{"formula": "the reaction Ru(acac)3* → Ru(acac)2* + acac* on Ru(10-15) precovered with 5.9 O per nm²", "case": "1.69 nm² cell, acac: acetylacetonate", "xc": "harmonic transition-state theory on rev-vdW-DF2", "remark": "this method missed its lab check on clean surfaces' barriers; the layer rearranges into a higher form than its reference, and a lower one may exist; the search may have missed a lower arrangement of the layer; may be too fast, as any rise to the separated fragments isn't counted", "log10 of the forward rate constant in s⁻¹ at 200 °C": 6.3, "log10 of the forward rate constant in s⁻¹ at 300 °C": 7.5, "log10 of the forward rate constant in s⁻¹ at 400 °C": 8.4, "base-10 logarithm of the reaction probability per incident gas molecule at 300 °C, if not blocked by the layer": 0.0}
{"formula": "reaction (CH3)2NNH2* → N(CH3)2* + NH2* on Mo(110) precovered with 2.3 (EtCp) per nm²", "case": "A = 1.75 nm²", "xc": "harmonic transition-state theory on rev-vdW-DF2", "remark": "this method missed its lab check on clean surfaces' barriers; may be too fast, as any rise to the separated fragments isn't counted", "log10 of the forward rate constant in s⁻¹ at 200 °C": 8.8, "log10 of the forward rate constant in s⁻¹ at 300 °C": 9.4, "log10 of the forward rate constant in s⁻¹ at 400 °C": 9.9}
{"formula": "CH3OH* → CH3O* + H* on Ir(211) precovered with 1.8 CH2CHCH2/nm²", "case": "A = 1.09 nm²", "xc": "harmonic transition-state theory on r2SCAN+rVV10//rev-vdW-DF2", "remark": "the same calculation in rev-vdW-DF2 missed its lab check on clean surfaces' barriers", "log10 of the forward rate constant in s⁻¹ at 200 °C": 9.2, "log10 of the forward rate constant in s⁻¹ at 300 °C": 9.8, "log10 of the forward rate constant in s⁻¹ at 400 °C": 10.2, "log10 of the backward rate constant in site⁻¹ s⁻¹ at 300 °C and unit coverages": 1.6}
{"formula": "surface reaction cyclo[C(CH)CHCHCHCH](ads) → cyclo[C(C)CHCHCHCH](ads) + H(ads) on Rh(100)", "xc": "harmonic transition-state theory on r2SCAN+rVV10//rev-vdW-DF2", "remark": "the same calculation in rev-vdW-DF2 missed its lab check on barriers", "log10 of the forward rate constant in s⁻¹ at 200 °C": 8.9, "log10 of the forward rate constant in s⁻¹ at 300 °C": 9.7, "log10 of the forward rate constant in s⁻¹ at 400 °C": 10.3, "log10 of the backward rate constant in site⁻¹ s⁻¹ at 300 °C and unit coverages": 6.9}